Computed values

Al2As3In (No. 44), on the lattice of InAl2P3 by GGA-PBEsol → mean distance to the nearest neighbour 2.393 Å, mean distance from the As site to its 4 nearest neighbours 2.427 Å
GaAlN2 (P3m1), -2.25% uniaxial strain along [0001], other dimensions held by GGA-PBE → mean distance to the nearest neighbour 1.907 Å, shortest distance from N to its first shell of neighbours 1.887 Å, longest distance from N to its first shell of neighbours 1.961 Å
Ti4Co7Ge6 (Im-3m), on the lattice of Zr4Co7Ge6 by GGA-PBE → mean distance to the nearest neighbour 2.530 Å, mean distance from the Ti site to its 12 nearest neighbours 2.810 Å
AlTi (No. 65), on the lattice of MoAl by r²SCAN → mean distance to the nearest neighbour 2.687 Å, mean distance from the Ti site to its 14 nearest neighbours 2.881 Å
2H-Te2W (No. 194) by rev-vdW-DF2 → mean distance to the nearest neighbour 2.737 Å, lattice constant a 3.536 Å, lattice constant c 14.12 Å, mean distance from the Te site to its 3 nearest neighbours 2.737 Å
Sr2CuTl2O6 (Cmce), -2.4% uniaxial strain along [010], other dimensions held by GGA-PBEsol → mean distance to the nearest neighbour 2.095 Å, shortest distance from Tl to its first shell of neighbours 2.032 Å, longest distance from Tl to its first shell of neighbours 2.103 Å
Ge6Ir7Ti4 (No. 229), on the lattice of Ti4Co7Ge6 by GGA-PBEsol → mean distance to the nearest neighbour 2.422 Å, mean distance from the Ir site to its first shell of neighbours 2.377 Å
Co4MoTi (No. 187), +2.4% shear strain between [0001] and [1-100] by GGA-PBE → mean distance to the nearest neighbour 2.433 Å, shortest distance from Mo to its first shell of neighbours 2.681 Å, longest distance from Mo to its first shell of neighbours 2.908 Å
α-Cl2Mg (No. 166), +2.4% biaxial strain in the (0001) plane, other dimensions held by PBE+D3(BJ) → mean distance to the nearest neighbour 2.527 Å, shortest distance from Mg to its first shell of neighbours 2.527 Å, longest distance from Mg to its first shell of neighbours 2.527 Å
HfO2 (No. 137), +3% biaxial strain in the (001) plane, other dimensions held by GGA-PBEsol → mean distance to the nearest neighbour 2.083 Å, shortest distance from O to its first shell of neighbours 2.083 Å, longest distance from O to its first shell of neighbours 2.083 Å
CoCu (No. 12), +1.12% shear strain between [001] and [010] by GGA-PBE → mean distance to the nearest neighbour 2.442 Å, shortest distance from Cu to its first shell of neighbours 2.458 Å, longest distance from Cu to its first shell of neighbours 2.645 Å
C2O6Sn (No. 5), +0.75% shear strain between [001] and [010] by GGA-PBEsol → mean distance to the nearest neighbour 1.446 Å, shortest distance from O to its first shell of neighbours 1.363 Å, longest distance from O to its first shell of neighbours 1.435 Å
GaP (No. 216), on the lattice of GaAs by GGA-PBE → mean distance to the nearest neighbour 2.489 Å, mean distance from the P site to its 4 nearest neighbours 2.489 Å
NbTe2, 2D sheet, on the lattice of VTe2 by GGA-PBE → mean distance to the nearest neighbour 2.802 Å, height between the outermost atoms 3.759 Å, mean distance from the Nb site to its 6 nearest neighbours 2.802 Å
LiZnAuSn (F-43m), on the lattice of LiScAuSn by r²SCAN → mean distance to the nearest neighbour 2.885 Å, mean distance from the Zn site to its 8 nearest neighbours 2.885 Å
NbSe8Sn2V (No. 10), on the lattice of VSn2NbS8 by PBE+D3(BJ) → mean distance to the nearest neighbour 2.579 Å, mean distance from the Se site to its 3 nearest neighbours 2.591 Å
AlGaIn2O6 (No. 8), +6.75% shear strain between [100] and [010] by GGA-PBEsol → mean distance to the nearest neighbour 1.935 Å, shortest distance from O to its first shell of neighbours 1.856 Å, longest distance from O to its first shell of neighbours 2.378 Å
CdHgSe2 (No. 156), on the lattice of HgZnSe2 by GGA-PBEsol → mean distance to the nearest neighbour 2.544 Å, mean distance from the Cd site to its 4 nearest neighbours 2.540 Å
InTe (No. 12), +1.5% biaxial strain in the (001) plane, other dimensions held by PBE+D3(BJ) → mean distance to the nearest neighbour 2.908 Å, shortest distance from Te to its first shell of neighbours 2.923 Å, longest distance from Te to its first shell of neighbours 2.952 Å
SnGe3Se4, sheet, +1.6% biaxial strain in its plane by GGA-PBE → mean distance to the nearest neighbour 2.578 Å, height between the outermost atoms 2.738 Å, shortest distance from Se to its first shell of neighbours 2.526 Å, longest distance from Se to its first shell of neighbours 3.194 Å
Nb2O5Rb (No. 65), -2.25% biaxial strain in the (001) plane, other dimensions held by r²SCAN → mean distance to the nearest neighbour 2.085 Å, shortest distance from Nb to its first shell of neighbours 1.957 Å, longest distance from Nb to its first shell of neighbours 2.127 Å
RuSiSm (No. 129), +2.4% biaxial strain in the (001) plane, other dimensions held by GGA-PBEsol → mean distance to the nearest neighbour 2.639 Å, shortest distance from Ru to its first shell of neighbours 2.428 Å, longest distance from Ru to its first shell of neighbours 2.428 Å
KLiO6Ta2 (No. 146), at 1.5 GPa by GGA-PBE → mean distance to the nearest neighbour 2.013 Å
BiS4V (No. 10), on the lattice of BiVSe4 by PBE+D3(BJ) → mean distance to the nearest neighbour 2.456 Å, mean distance from the S site to its first shell of neighbours 2.413 Å
BaMoS3 (P63/mmc), +1.6% biaxial strain in the (11-20) plane, other dimensions held by GGA-PBEsol → mean distance to the nearest neighbour 2.610 Å, shortest distance from S to its first shell of neighbours 2.431 Å, longest distance from S to its first shell of neighbours 2.436 Å
AuCoNbY (No. 38), +1.5% uniaxial strain along [001], other dimensions held by r²SCAN → mean distance to the nearest neighbour 2.666 Å, shortest distance from Y to its first shell of neighbours 2.647 Å, longest distance from Y to its first shell of neighbours 2.852 Å
TaNbB2 (Amm2), +3% uniaxial strain along [100], other dimensions held by GGA-PBEsol → mean distance to the nearest neighbour 2.174 Å, shortest distance from Ta to its first shell of neighbours 2.416 Å, longest distance from Ta to its first shell of neighbours 2.549 Å
Cd2Se3Sn2Te (No. 123), on the lattice of Sn2Ge2Se3Te by r²SCAN → mean distance to the nearest neighbour 2.956 Å, mean distance from the Cd site to its 6 nearest neighbours 2.966 Å
ClNa (No. 186), on the lattice of AgCl by GGA-PBEsol → mean distance to the nearest neighbour 2.542 Å, mean distance from the Na site to its 4 nearest neighbours 2.548 Å
Mg3S4Zn (No. 166), on the lattice of Mg3ZnSe4 by GGA-PBEsol → mean distance to the nearest neighbour 2.693 Å, mean distance from the S site to its 6 nearest neighbours 2.704 Å
Se3TeTiW, 2D sheet, +1.5% biaxial strain in its plane by GGA-PBE → mean distance to the nearest neighbour 2.597 Å, height between the outermost atoms 3.497 Å, shortest distance from W to its first shell of neighbours 2.558 Å, longest distance from W to its first shell of neighbours 2.755 Å
C5GeSi4 (No. 160), on the lattice of PbSi4C5 by GGA-PBE → mean distance to the nearest neighbour 1.969 Å, mean distance from the Ge site to its 4 nearest neighbours 2.026 Å